DFT results

Formula  Space group  Method  Formation energy [eV/atom]
Ti9C4O2  P-3c1  DFT-r2SCAN  -1.30